Calculated properties

G₀W₀@r2SCAN run on Pd2InGa in P63/mmc finished: τe at 2 eV (G₀W₀) = 17.3 fs, electron inelastic mean free path λ at 2 eV in the G0W0 approximation = 14.5 nm, electron inelastic mean free path λ at 5 eV in the G0W0 approximation = 2.5 nm, hot-hole lifetime at 2 eV (G0W0) = 17.9 fs, hole IMFP at 2 eV (G0W0) = 4.2 nm
G₀W₀@r2SCAN run on Y₄As₃S in I4/mmm finished: τe at 2 eV (G₀W₀) = 7.0 fs, electron inelastic mean free path λ at 2 eV in the G0W0 approximation = 4.9 nm, electron inelastic mean free path λ at 5 eV in the G0W0 approximation = 1.1 nm, hot-hole lifetime at 2 eV (G0W0) = 16.7 fs, hole IMFP at 2 eV (G0W0) = 7.4 nm
G₀W₀@r2SCAN run on B20 cobalt monosilicide in P2₁3 finished: τe at 2 eV (G₀W₀) = 7.6 fs, electron inelastic mean free path λ at 2 eV in the G0W0 approximation = 2.5 nm, electron inelastic mean free path λ at 5 eV in the G0W0 approximation = 2.1 nm, hot-hole lifetime at 2 eV (G0W0) = 3.6 fs, hole IMFP at 2 eV (G0W0) = 0.5 nm
G₀W₀@r2SCAN run on Mg₃CuGa₃ in C2/m finished: τe at 2 eV (G₀W₀) = 11.0 fs, electron inelastic mean free path λ at 2 eV in the G0W0 approximation = 7.9 nm, electron inelastic mean free path λ at 5 eV in the G0W0 approximation = 2.2 nm, hot-hole lifetime at 2 eV (G0W0) = 6.9 fs, hole IMFP at 2 eV (G0W0) = 4.5 nm
G₀W₀@r2SCAN run on Sc₄Ni₃Ga in R3̄m finished: τe at 2 eV (G₀W₀) = 6.9 fs, electron inelastic mean free path λ at 2 eV in the G0W0 approximation = 1.63 nm, electron inelastic mean free path λ at 5 eV in the G0W0 approximation = 0.3 nm, hot-hole lifetime at 2 eV (G0W0) = 4.4 fs, hole IMFP at 2 eV (G0W0) = 0.4 nm
G₀W₀@r2SCAN run on SrPd₂Zn₂ in I4/mmm finished: τe at 2 eV (G₀W₀) = 6.6 fs, electron inelastic mean free path λ at 2 eV in the G0W0 approximation = 4.5 nm, electron inelastic mean free path λ at 5 eV in the G0W0 approximation = 0.9 nm, hot-hole lifetime at 2 eV (G0W0) = 15.5 fs, hole IMFP at 2 eV (G0W0) = 3.6 nm
G₀W₀@r2SCAN run on Hf₂Te₃ in R3̄ finished: τe at 2 eV (G₀W₀) = 3.07 fs, electron inelastic mean free path λ at 2 eV in the G0W0 approximation = 0.6 nm, electron inelastic mean free path λ at 5 eV in the G0W0 approximation = 0.7 nm, hot-hole lifetime at 2 eV (G0W0) = 9.9 fs, hole IMFP at 2 eV (G0W0) = 4.3 nm
G₀W₀@r2SCAN run on WRh₂Zn in P4/mmm finished: τe at 2 eV (G₀W₀) = 8.88 fs, electron inelastic mean free path λ at 2 eV in the G0W0 approximation = 4.5 nm, electron inelastic mean free path λ at 5 eV in the G0W0 approximation = 1.7 nm, hot-hole lifetime at 2 eV (G0W0) = 6.8 fs, hole IMFP at 2 eV (G0W0) = 1.9 nm
G₀W₀@r2SCAN run on ordered W₀.₅Mo₀.₅ in Cmmm finished: τe at 2 eV (G₀W₀) = 12.6 fs, electron inelastic mean free path λ at 2 eV in the G0W0 approximation = 7.0 nm, electron inelastic mean free path λ at 5 eV in the G0W0 approximation = 1.7 nm, hot-hole lifetime at 2 eV (G0W0) = 16.8 fs, hole IMFP at 2 eV (G0W0) = 8.9 nm
G₀W₀@r2SCAN run on Y₄RuIn₃ in P4/mmm finished: τe at 2 eV (G₀W₀) = 6.1 fs, electron inelastic mean free path λ at 2 eV in the G0W0 approximation = 2.0 nm, electron inelastic mean free path λ at 5 eV in the G0W0 approximation = 0.6 nm, hot-hole lifetime at 2 eV (G0W0) = 6.4 fs, hole IMFP at 2 eV (G0W0) = 1.7 nm
G₀W₀@r2SCAN run on Ti₂AlN in P6₃/mmc finished: τe at 2 eV (G₀W₀) = 5.3 fs, electron inelastic mean free path λ at 2 eV in the G0W0 approximation = 1.4 nm, electron inelastic mean free path λ at 5 eV in the G0W0 approximation = 0.5 nm, hot-hole lifetime at 2 eV (G0W0) = 5.3 fs, hole IMFP at 2 eV (G0W0) = 1.81 nm
G₀W₀@r2SCAN run on ReIr₃ in P6₃/mmc finished: τe at 2 eV (G₀W₀) = 4.2 fs, electron inelastic mean free path λ at 2 eV in the G0W0 approximation = 2.3 nm, electron inelastic mean free path λ at 5 eV in the G0W0 approximation = 1.8 nm, hot-hole lifetime at 2 eV (G0W0) = 9.9 fs, hole IMFP at 2 eV (G0W0) = 4.2 nm
G₀W₀@r2SCAN run on A15 triniobium aluminide in Pm3̄n finished: τe at 2 eV (G₀W₀) = 6.1 fs, electron inelastic mean free path λ at 2 eV in the G0W0 approximation = 3.7 nm, electron inelastic mean free path λ at 5 eV in the G0W0 approximation = 0.5 nm, hot-hole lifetime at 2 eV (G0W0) = 3.8 fs, hole IMFP at 2 eV (G0W0) = 0.9 nm
G₀W₀@r2SCAN run on CsCl-type PdAl finished: τe at 2 eV (G₀W₀) = 11.9 fs, electron inelastic mean free path λ at 2 eV in the G0W0 approximation = 11.3 nm, electron inelastic mean free path λ at 5 eV in the G0W0 approximation = 4.2 nm, hot-hole lifetime at 2 eV (G0W0) = 7.6 fs, hole IMFP at 2 eV (G0W0) = 5.9 nm
G₀W₀@r2SCAN run on Sc₂AsTe in R3̄m finished: τe at 2 eV (G₀W₀) = 2.13 fs, electron inelastic mean free path λ at 2 eV in the G0W0 approximation = 0.4 nm, electron inelastic mean free path λ at 5 eV in the G0W0 approximation = 0.8 nm, hot-hole lifetime at 2 eV (G0W0) = 14.2 fs, hole IMFP at 2 eV (G0W0) = 7.2 nm
G₀W₀@r2SCAN run on Ta₂Ge in I4/mcm finished: τe at 2 eV (G₀W₀) = 6.8 fs, electron inelastic mean free path λ at 2 eV in the G0W0 approximation = 3.6 nm, electron inelastic mean free path λ at 5 eV in the G0W0 approximation = 0.6 nm, hot-hole lifetime at 2 eV (G0W0) = 7.6 fs, hole IMFP at 2 eV (G0W0) = 2.3 nm
G₀W₀@r2SCAN run on YPt2 in Fd-3m finished: τe at 2 eV (G₀W₀) = 6.1 fs, electron inelastic mean free path λ at 2 eV in the G0W0 approximation = 1.7 nm, electron inelastic mean free path λ at 5 eV in the G0W0 approximation = 0.69 nm, hot-hole lifetime at 2 eV (G0W0) = 8.8 fs, hole IMFP at 2 eV (G0W0) = 2.2 nm
G₀W₀@r2SCAN run on Hf₄CN in P3̄m1, start: r²SCAN finished: τe at 2 eV (G₀W₀) = 4.9 fs, electron inelastic mean free path λ at 2 eV in the G0W0 approximation = 2.9 nm, hot-hole lifetime at 2 eV (G0W0) = 2.3 fs, hole IMFP at 2 eV (G0W0) = 0.6 nm, electron inelastic mean free path λ at 5 eV in the G0W0 approximation = 0.8 nm
G₀W₀@r2SCAN run on Nb2AuAl3 in P63/mmc finished: τe at 2 eV (G₀W₀) = 7.9 fs, electron inelastic mean free path λ at 2 eV in the G0W0 approximation = 2.5 nm, electron inelastic mean free path λ at 5 eV in the G0W0 approximation = 1.0 nm, hot-hole lifetime at 2 eV (G0W0) = 6.6 fs, hole IMFP at 2 eV (G0W0) = 2.09 nm
G₀W₀@r2SCAN run on LaMg₈Al₄ in I4/mmm finished: τe at 2 eV (G₀W₀) = 9.1 fs, electron inelastic mean free path λ at 2 eV in the G0W0 approximation = 1.5 nm, electron inelastic mean free path λ at 5 eV in the G0W0 approximation = 0.7 nm, hot-hole lifetime at 2 eV (G0W0) = 6.3 fs, hole IMFP at 2 eV (G0W0) = 4.3 nm
G₀W₀@r2SCAN run on Ca₆MgAg₂ in Immm finished: τe at 2 eV (G₀W₀) = 3.6 fs, electron inelastic mean free path λ at 2 eV in the G0W0 approximation = 0.5 nm, electron inelastic mean free path λ at 5 eV in the G0W0 approximation = 0.1 nm, hot-hole lifetime at 2 eV (G0W0) = 2.0 fs, hole IMFP at 2 eV (G0W0) = 0.8 nm
G₀W₀@r2SCAN run on HgSnSe in Cmme finished: τe at 2 eV (G₀W₀) = 12.6 fs, electron inelastic mean free path λ at 2 eV in the G0W0 approximation = 13.0 nm, electron inelastic mean free path λ at 5 eV in the G0W0 approximation = 2.2 nm, hot-hole lifetime at 2 eV (G0W0) = 18.2 fs, hole IMFP at 2 eV (G0W0) = 12.0 nm
G₀W₀@r2SCAN run on Co₂In₃ in C2/m finished: τe at 2 eV (G₀W₀) = 4.4 fs, electron inelastic mean free path λ at 2 eV in the G0W0 approximation = 3.1 nm, electron inelastic mean free path λ at 5 eV in the G0W0 approximation = 2.61 nm, hot-hole lifetime at 2 eV (G0W0) = 3.0 fs, hole IMFP at 2 eV (G0W0) = 0.4 nm
G₀W₀@r2SCAN run on Mg₃TcN₄ in Pmn2₁ finished: τe at 2 eV (G₀W₀) = 1.2 fs, electron inelastic mean free path λ at 2 eV in the G0W0 approximation = 0.2 nm, electron inelastic mean free path λ at 5 eV in the G0W0 approximation = 0.5 nm
G₀W₀@r2SCAN run on La3Bi2Se in P-3m1 finished: τe at 2 eV (G₀W₀) = 5.6 fs, electron inelastic mean free path λ at 2 eV in the G0W0 approximation = 0.3 nm, electron inelastic mean free path λ at 5 eV in the G0W0 approximation = 0.6 nm, hot-hole lifetime at 2 eV (G0W0) = 9.0 fs, hole IMFP at 2 eV (G0W0) = 1.84 nm
G₀W₀@r2SCAN run on KMo₃S₃ in P6₃/m finished: τe at 2 eV (G₀W₀) = 29.7 fs, electron inelastic mean free path λ at 2 eV in the G0W0 approximation = 6.0 nm, electron inelastic mean free path λ at 5 eV in the G0W0 approximation = 1.5 nm
G₀W₀@r2SCAN run on Y₄GeS₃ in R3̄m finished: τe at 2 eV (G₀W₀) = 5.9 fs, electron inelastic mean free path λ at 2 eV in the G0W0 approximation = 3.1 nm, electron inelastic mean free path λ at 5 eV in the G0W0 approximation = 0.7 nm, hot-hole lifetime at 2 eV (G0W0) = 5.3 fs, hole IMFP at 2 eV (G0W0) = 1.3 nm
G₀W₀@r2SCAN run on Pd4S in P-421c finished: τe at 2 eV (G₀W₀) = 7.6 fs, electron inelastic mean free path λ at 2 eV in the G0W0 approximation = 3.4 nm, electron inelastic mean free path λ at 5 eV in the G0W0 approximation = 1.3 nm, hot-hole lifetime at 2 eV (G0W0) = 2.3 fs, hole IMFP at 2 eV (G0W0) = 0.3 nm
G₀W₀@r2SCAN run on Mg₂Ni₂Ga in C2/c finished: τe at 2 eV (G₀W₀) = 6.6 fs, electron inelastic mean free path λ at 2 eV in the G0W0 approximation = 4.8 nm, electron inelastic mean free path λ at 5 eV in the G0W0 approximation = 1.6 nm, hot-hole lifetime at 2 eV (G0W0) = 3.6 fs, hole IMFP at 2 eV (G0W0) = 0.4 nm
G₀W₀@r2SCAN run on NiAs-type titanium(II) sulfide, start: r²SCAN finished: τe at 2 eV (G₀W₀) = 3.6 fs, electron inelastic mean free path λ at 2 eV in the G0W0 approximation = 1.2 nm, hot-hole lifetime at 2 eV (G0W0) = 3.5 fs, hole IMFP at 2 eV (G0W0) = 1.4 nm, electron inelastic mean free path λ at 5 eV in the G0W0 approximation = 0.6 nm
G₀W₀@r2SCAN run on AuIn in Pm-3m finished: τe at 2 eV (G₀W₀) = 11.6 fs, electron inelastic mean free path λ at 2 eV in the G0W0 approximation = 18.6 nm, electron inelastic mean free path λ at 5 eV in the G0W0 approximation = 4.5 nm, hot-hole lifetime at 2 eV (G0W0) = 12.3 fs, hole IMFP at 2 eV (G0W0) = 15.3 nm
G₀W₀@r2SCAN run on SrAlGe in P-6m2 finished: τe at 2 eV (G₀W₀) = 4.6 fs, electron inelastic mean free path λ at 2 eV in the G0W0 approximation = 3.8 nm, electron inelastic mean free path λ at 5 eV in the G0W0 approximation = 1.0 nm, hot-hole lifetime at 2 eV (G0W0) = 6.2 fs, hole IMFP at 2 eV (G0W0) = 2.5 nm